Computed values

* rhombohedral Al6 C3 N2 (R$\bar{3}$m): AM05 calculated electronic gap between occupied and empty levels 0.000 eV
* Sc2CrSbO8 (Cmmm), neutral Sb-on-Sc antisite, 24-atom cell: PBEsol calculated electronic gap between occupied and empty levels 0.000 eV
* SbTeCl (P3m1), neutral Te-on-Cl antisite, 27-atom cell: rVV10 (remark: doubtful: the moment doesn't fit the electron count, so bands are partly filled on this k-mesh) calculated electronic gap between occupied and empty levels 0.000 eV
* β-As$_2$Te$_3$ (R$\bar{3}$m), Te-site Ni (3-fold site), site fraction 1/21: optB88-vdW calculated electronic gap between occupied and empty levels 0.102 eV
* tetragonal N6 Sc5 Y1 (P4/mmm), Sc-site Hf (site 2 of 3), site fraction 1/20: r²SCAN+rVV10 calculated electronic gap between occupied and empty levels 0.000 eV
* rocksalt SnSe (Fm$\bar{3}$m), Sn-site Lu, site fraction 1/16: r²SCAN calculated electronic gap between occupied and empty levels 0.000 eV
* trigonal Al1 Cs1 F6 Hg1 (P312), neutral interstitial H, 27-site supercell: DD-RSH-CAM calculated electronic gap between occupied and empty levels 4.270 eV, total spin magnetic moment of the cell 1 μ_B, highest spin moment of any atom 0.558 μ_B
* Rh6Bi3Te8Se (P1), far pair: HSE06 calculated electronic gap between occupied and empty levels 0.072 eV
* Rh6Sn6SbS5 (P-1), middle pair: HSE06 calculated electronic gap between occupied and empty levels 0.000 eV
* 4H-Ge (P6$_3$/mmc), Cl substitutional (site 2 of 2), site fraction 1/72: LDA calculated electronic gap between occupied and empty levels 0.000 eV
* trigonal ordered AgIn$_{0.5}$Ga$_{0.5}$O$_2$ (P$\bar{3}$m1), O-site P (next to 1 Ag and 3 Ga), site fraction 1/16: GAM calculated electronic gap between occupied and empty levels 0.000 eV
* MgGa2SnN4 (I-42m), In substituting for Sn, 1 in 4: HSE06 calculated electronic gap between occupied and empty levels 0.000 eV, highest spin moment of any atom 0.181 μ_B
* orthorhombic ordered Ge$_{0.75}$Si$_{0.25}$ (Cmcm), neutral interstitial Cu, 32-site supercell: r²SCAN calculated electronic gap between occupied and empty levels 0.000 eV
* rhombohedral Ge3 Si4 (R$\bar{3}$m), neutral Si-site vacancy (site 4 of 4), 42-site supercell: LDA calculated electronic gap between occupied and empty levels 0.000 eV
* hexagonal CrSi$_2$, Cr-site vanadium, site fraction 1/9: WC (remark: doubtful: the moment doesn't fit the electron count, so bands are partly filled on this k-mesh) calculated electronic gap between occupied and empty levels 0.000 eV
* Hg3ZnSe2Te2 (R3m): LDA calculated electronic gap between occupied and empty levels 0.000 eV
* InGaSTe (P-6m2), neutral O interstitial, 32-atom cell: HISS+SOC calculated electronic gap between occupied and empty levels 0.031 eV
* orthorhombic ordered Ge$_{0.6}$Si$_{0.4}$ (Imm2), Si-site Al (site 2 of 4), site fraction 1/20: HSE06 calculated electronic gap between occupied and empty levels 0.000 eV
* spinel MgIn$_2$Se$_4$, neutral Mg self-interstitial, 28-site supercell: LDA calculated electronic gap between occupied and empty levels 0.000 eV
* triclinic ordered Sn$_{0.375}$Ge$_{0.625}$Se$_{0.125}$Te$_{0.875}$ (P1), Te-site P (site 2 of 7), site fraction 1/14: PBEsol calculated electronic gap between occupied and empty levels 0.000 eV
* trigonal Mo1 Te4 V1 (P$\bar{3}$m1): LDA (remark: doubtful: the moment doesn't fit the electron count, so bands are partly filled on this k-mesh) calculated electronic gap between occupied and empty levels 0.000 eV
* monoclinic ordered In$_{0.5}$Ga$_{0.5}$S$_{0.125}$Se$_{0.875}$ (Cm): rVV10 calculated electronic gap between occupied and empty levels 0.026 eV
* SrHfO3 (Cmcm), Ce substituting for Sr (4-fold site), 1 in 8: HSE06 calculated electronic gap between occupied and empty levels 0.000 eV
* Pb2SnSSe2 (P-3m1), Bi substituting for Sn, 1 in 4: BEEF-vdW calculated electronic gap between occupied and empty levels 0.000 eV
* Sn4GeTe5 (C2/m): rev-vdW-DF2 calculated electronic gap between occupied and empty levels 0.130 eV
* monoclinic ordered HfSnS$_{2.5}$Se$_{1.5}$ (Pm), neutral Sn antisite on the S site (site 2 of 5), 24-site supercell: HSE06+D3(BJ) (remark: doubtful: the cells may differ in a second way, such as a distortion that only some of them made, so their differences needn't come from the stated change) calculated electronic gap between occupied and empty levels 0.000 eV
* monoclinic Cl1 Si15 (Cm), intermediate pair: LDA calculated electronic gap between occupied and empty levels 0.000 eV
* SbP (R3m), neutral P vacancy, 32-atom cell: r²SCAN+D3(BJ)-ATM calculated electronic gap between occupied and empty levels 0.000 eV
* rhombohedral B2 O6 Pb1 Ra1 (R$\bar{3}$): PBEsol calculated electronic gap between occupied and empty levels 1.929 eV
* trigonal ordered Cd$_{0.5}$Zn$_{0.5}$S$_{0.75}$Te$_{0.25}$ (P3m1), Te-site Se (next to 1 Cd and 3 Zn), site fraction 1/6: r²SCAN calculated electronic gap between occupied and empty levels 0.021 eV
* orthorhombic Al1 Ga2 In3 Sb6 (Pmm2): LDA calculated electronic gap between occupied and empty levels 0.000 eV
* rhombohedral ordered In$_{0.375}$Ga$_{0.5}$Al$_{0.125}$N (R3m), In-site Ge (site 2 of 3), site fraction 1/9: HSE06 calculated electronic gap between occupied and empty levels 0.000 eV